formula & system & functional & remark & ΔE$_{ads}$ for the molecularly adsorbed state (negative = stable) [eV] \\
\hline
clean (111) surface of copper & H2O adsorbed on a full inhibitor layer of ethanethiol (bound by EtSH → C2H5S* + ½ H2; 6.1 per nm²), simulation cell cross-section 1.48 nm² & rev-vdW-DF2//r2SCAN+rVV10 & r2SCAN+rVV10 missed its lab check on layers' densities and losses & -0.11 \\
bare TiN(100) & WCl5 adsorbed on a full inhibitor layer of aniline (bound by aniline → C6H6N* + ½ H2; 4.5 per nm²), 1.78 nm² cell & r2SCAN+rVV10 & not checked against measurements; its electronic state is in doubt; the adsorbed precursor is ionized, so this holds only at about one per cell & -0.82 \\
amorphous SiO$_{2}$ after drying, with exposed, strained Si and a free OH coverage of 1.4 per nm² & tricarbonyl(trimethylenemethane)ruthenium adsorbed on a full inhibitor layer of aniline (bound by aniline → C6H6N* + H*; 1.4 per nm²), simulation cell cross-section 1.45 nm² & r2SCAN+rVV10 & not checked against measurements; one patch of a glass that a learned potential made; the slab has a lower form & -0.67 \\
clean (0001) surface of ruthenium & (2,4-dimethylpentadienyl)(ethylcyclopentadienyl)ruthenium adsorbed on a full inhibitor layer of 3-hexyne (bound by hexyne → C6H9* + ½ H2; 3.2 per nm²), less one molecule per cell,, simulation cell cross-section 1.57 nm² & r2SCAN+rVV10 & not checked against measurements & -0.63 \\
amorphous Si$_{3}$N$_{4}$, surface groups: 4.3 NH$_{2}$/nm² + 4.3 NH/nm² & tetrakis(dimethylamido)hafnium adsorbed on a full inhibitor layer of butanal (bound by butanal → C4H8O*; 0.9 per nm²), simulation cell cross-section 1.16 nm² & rev-vdW-DF2//r2SCAN+rVV10 & not checked against measurements; one patch of a glass that a learned potential made; the slab has a lower form & -0.85 \\
clean (110) surface of molybdenum & bis(cyclopentadienyl)dihydridomolybdenum adsorbed on a full inhibitor layer of butanethiol (bound by BuSH → C4H9S* + ½ H2; 5.9 per nm²), less one molecule per cell,, simulation cell cross-section 1.54 nm² & rev-vdW-DF2//r2SCAN+rVV10 & not checked against measurements & -0.48 \\
bare W(110) & MoOF4 adsorbed on a full inhibitor layer of acetic acid (bound by AcOH → C2H3O2* + ½ H2; 7.4 per nm²), less one molecule per cell,, 1.48 nm² cell & rev-vdW-DF2//r2SCAN+rVV10 & not checked against measurements; the inhibitors move aside, over an unknown barrier & -1.00 \\
a-Al$_{2}$O$_{3}$ (7.2 OH/nm²) & tetrakis(dimethylamido)hafnium adsorbed on a full inhibitor layer of acetic acid (bound by AcOH + OH* → C2H3O2* + H2O; 5.4 per nm²), simulation cell cross-section 1.11 nm² & optB88-vdW//r2SCAN+rVV10 & not checked against measurements; one patch of a glass that a learned potential made; the reference layer relaxed to a lower form; the slab has a lower form & -1.24 \\
a-HfO$_{2}$ (6.7 OH/nm²) & HfCl4 adsorbed on a full inhibitor layer of acetylacetone (enol) (bound by Hacac + OH* → C5H7O2* + H2O; 3.3 per nm²), simulation cell cross-section 1.19 nm² & optB88-vdW//r2SCAN+rVV10 & not checked against measurements; one patch of a glass that a learned potential made; the adsorbed precursor has a lower state, perhaps behind a barrier & -0.70 \\